{"formula": "non-crystalline In–Ga–Zn oxide with [In]:[Ga]:[Zn] = 2:1:3", "case": "O atom (neighbours Zn at 1.94 Å (which has 4 O), Zn at 1.97 Å (4 O), In at 2.08 Å (5 O), Zn at 2.47 Å (5 O); 3.86 Å from the defect) at an O vacancy (charge +2; the missing O was bonded to 1 In and 3 Zn; nearest metals Zn at 1.9 Å, Zn at 2.1 Å, In at 2.5 Å, Zn at 2.6 Å and Zn at 3.1 Å)", "xc": "r²SCAN", "remark": "such values missed their lab check; a learned potential made the glass", "nuclear quadrupole coupling constant C_Q of ¹⁷O [MHz]": 4.41, "η (EFG)": 0.68}
{"formula": "hydroxylated monoclinic HfO2 (-111) facet with 2.3 terminal OH and 2.3 μ-OH groups per nm²", "case": "S atom (in COS; bonded to C, and to Hf of the surface) of reacted COS (turned into CHO2S (with OH from the slab, on Hf)), coverage = 0.76/nm2", "xc": "r2SCAN on r2SCAN+rVV10 geometries", "remark": "other products may be lower", "ground-state QTAIM charge of S [e]": -0.20, "QTAIM charge of S in the presence of the core hole, including the hole's charge [e]": -0.09, "Bader electrons gained by the adsorbate upon core-hole creation (overestimates the charge transfer)": 0.34}
{"formula": "silicon-rich hydrogenated amorphous silicon nitride (SiN:H) with 13% H (modelled as Si52N56H16)", "case": "reaction Si-N + HCl → Si-Cl + H-N of one molecule with one Si-N bond, at one 1.71 Å bond picked as typical, with the attacked Si bonded to 4 N, and the leaving N to 3 Si at angles of 105° and 117° to the bond", "xc": "r2SCAN on r2SCAN+rVV10 geometries", "remark": "the same calculation in r2SCAN+rVV10 missed its lab check on reaction energies; the glass is a bond-switching model; the attacked bond doesn't fully break", "E(product) − E(empty glass) − E(free molecule) [eV]": 1.29}
{"formula": "non-crystalline In–Ga–Zn oxide with [In]:[Ga]:[Zn] = 3:1:1", "case": "O atom (of a hydroxyl; neighbours In at 2.21 Å (which has 6 O), In at 2.23 Å (6 O), In at 2.29 Å (6 O); H at 0.972 Å; 0.97 Å from the defect) at interstitial H (charge +1; as a hydroxyl; nearest metals In at 2.6 Å, In at 2.6 Å, In at 2.6 Å, Ga at 2.7 Å and In at 2.8 Å)", "xc": "r²SCAN", "remark": "such values missed their lab check; a learned potential made the glass; includes a lasting rearrangement of the glass", "nuclear quadrupole coupling constant C_Q of ¹⁷O [MHz]": -6.26, "η (EFG)": 0.64}
{"formula": "Ir(111)-(2×2)-O (θ = 1/4, fcc sites)", "case": "surface Ir atom (bonded to 9 Ir, and to Cl of the adsorbate; 1.2 Å below the adsorbate-free surface's top heavy atom) beside intact adsorbed SiMeCl3, coverage = 0.98/nm2", "xc": "r2SCAN on r2SCAN+rVV10 geometries", "remark": "at best metastable, as a reacted form is lower", "ground-state QTAIM charge of Ir [e]": 0.02, "QTAIM charge of Ir in the presence of the core hole, including the hole's charge [e]": -0.14}
{"formula": "the gas-phase abstraction Mo((CH3)3CN)2Cl2 + CH3 → Mo(CH3C(CH2)(CH3)N)((CH3)3CN)Cl2 + CH4", "xc": "PW6B95-D3(BJ)//ωB97X-D3(BJ)", "remark": "the same calculation in ωB97M-V missed its lab check on activation energies", "enthalpy of activation at 298 K (doublet pathway, from separated reactants) [kJ mol⁻¹]": 41.1}
{"formula": "the transition state in the aqueous oxidation of the Si-Ge bond of SiH2(GeH3)-GeH3 (a cluster model of SiGe) by H2O2", "case": "4 further explicit waters, etchant at 1 mol/L, one-step oxidation; at this point: Si-O forms, Ge-O forms, Si-Ge breaks, O-O breaks and 4 H transfers", "xc": "B3LYP-D4/C-PCM", "Si-Ge bond distance (bond to the leaving group) [Å]": 2.541, "imaginary frequency magnitude [cm⁻¹]": 504, "forming Si–O bond distance [Å]": 1.799, "angle of the bond being formed to the leaving-group bond [deg]": 72}
{"formula": "amorphous GeSe2 network", "case": "one CO molecule, at rest in the lowest-energy site of one cell, centered 3.63 Å from the nearest atom of the pristine glass, shortest contact C–Se 3.45 Å", "xc": "r2SCAN+rVV10", "remark": "a learned potential made the glass", "highest harmonic vibrational wavenumber of the guest in the rigid glass [cm⁻¹]": 2160, "2nd highest harmonic vibrational wavenumber of the guest in the rigid glass [cm⁻¹]": 120, "ω_harm of the guest (3rd highest mode, fixed host) [cm⁻¹]": 100, "harmonic vibrational frequency of the guest's 4th highest mode with the glass atoms frozen [cm⁻¹]": 80, "harmonic vibrational frequency of the guest's 5th highest mode with the glass atoms frozen [cm⁻¹]": 70, "harmonic vibrational frequency of the guest's 6th highest mode with the glass atoms frozen [cm⁻¹]": 50}
{"formula": "bare Cu(100) surface", "case": "ordered monolayer of the thiol C7H8S (R-SH → RS* + ½ H2, R = benzyl), packing density 5.26 molecules/nm², 2 per supercell", "xc": "rev-vdW-DF2", "remark": "not checked against measurements; without the metal adatoms that real thiolates bind", "monolayer formation energy per molecule from the uncoated substrate and the vapor (negative values favorable) [eV]": -1.67, "area-normalized reaction energy with respect to the uncoated substrate and the vapor (negative values favorable) [eV/nm²]": -8.8}
{"formula": "initially clean rutile SnO2(110) with 0.8 O atoms per nm² each replaced by 2 Br atoms", "case": "1.29 nm² slab cell", "xc": "r2SCAN+rVV10", "remark": "from a provisional projection; sensitive to the slab's thickness", "initial-state average ICOHP of the back bonds to O left unbroken, for surface Sn that gains 1 added Br neighbours [eV]": -4.54, "average Sn-O back-bond ICOHP after surface modification (unbroken bonds, surface Sn with 1 added Br) [eV]": -4.57}
{"formula": "polar o-ZrO2 co-doped with cation-site La (3.12%) and anion-site H (1.56%)", "case": "0 GPa, one Zr31LaO63H quasirandom supercell, lowest of the unconstrained ferroelectric switching paths found, 32 formula units", "xc": "r²SCAN", "remark": "not checked against measurements; its saddle is one of uniform reversal", "switching barrier Eb [meV per formula unit]": 41.1}
{"formula": "non-crystalline In–Ga–Zn oxide with [In]:[Ga]:[Zn] = 1:3:2", "case": "Zn atom (bonded to 4 O; 3.84 Å from the defect) at an O vacancy holding one H (charge +1; as H on metal; the missing O was bonded to 2 Ga and 2 Zn; nearest metals Zn at 1.7 Å, Ga at 1.9 Å, Ga at 2.3 Å, Zn at 2.4 Å and Ga at 3.4 Å)", "xc": "HSE06 on r2SCAN geometries", "remark": "such values missed their lab check; a learned potential made the glass", "zinc-67 quadrupolar coupling C_Q [MHz]": 24.6}
{"formula": "rhombohedral perovskite LaAlO3", "case": "Mg on the Al site next to F on the O site, most stable geometry for each charge state", "xc": "DD-r2SCAN", "remark": "rough, as the host's stress is far from linear; not checked against measurements", "lowest eigenvalue of the elastic dipole tensor in charge state 0 (positive for lattice expansion) [eV]": 7.1, "second-largest principal component of the elastic dipole tensor for charge state 0 (positive if the defect expands the lattice) [eV]": 8.9, "largest principal value of the elastic dipole tensor in charge state 0 (positive for lattice expansion) [eV]": 9.6}
{"formula": "alpha-Al2O3", "sg": "R-3c", "case": "F on the O site next to Cl on the O site, charge -1, spin 1/2, about C1 symmetry, nucleus: Al with 5 O at 1.83 to 2.23 Å, 2.44 Å from the atom with the most spin", "xc": "DD-PBE0 on HSE06 geometries", "remark": "this charge is never the stable one", "e²qQ/h of ²⁷Al [MHz]": -15.6, "site spin magnetisation (Voronoi-cell integration) [electrons]": 0.255}
{"formula": "NO adsorbed on Mo(110) precovered with 1.7 PhEt per nm²", "case": "1.75 nm² cell, PhEt: ethylbenzene", "xc": "rev-vdW-DF2", "remark": "the search may have missed a lower arrangement of the layer", "nearest-neighbour N_ads–Mo_surf distance [Å]": 1.99, "nearest-neighbour O_ads–Mo_surf distance [Å]": 2.07, "nitrogen–oxygen bond length in the adsorbate [Å]": 1.47}
{"formula": "gaseous RuCpEt(CO)2", "case": "name: dicarbonyl(cyclopentadienyl)(ethyl)ruthenium", "xc": "binary-encounter-Bethe (BEB) theory on G0W0 levels//ωB97X-D3(BJ)", "remark": "not checked against measurements", "maximum total electron-impact ionization cross section [Å²]": 30.5, "electron kinetic energy at the ionisation cross-section peak (E_peak) [eV]": 76}